First-principles data

compound  system  method  remark  log10 of the uptake rate on oxidised W over that on SiO₂ at 250 °C  log10 of the uptake rate on oxidised W over that on SiO₂ at 400 °C  log10 of the uptake rate on oxidised W over that on SiO₂ at 550 °C
amorphous WO₃ (a proxy for native W oxide) versus amorphous SiO₂ at OH surface densities of 4.1 and 4.1 nm⁻² respectively  initial uptake of MoOCl4 with no inhibitor, precursor at 10 Pa  transition-state theory on rev-vdW-DF2//r2SCAN+rVV10 (no better than guessing on published processes)  this method missed its lab check on sticking probabilities; first steps on ideal surfaces, not a film's selectivity; one patch of a glass that a learned potential made; the slab has a lower form; this approach missed its lab check on selectivity; uptake on oxidised W may be too low  -1.4  -0.9  -0.5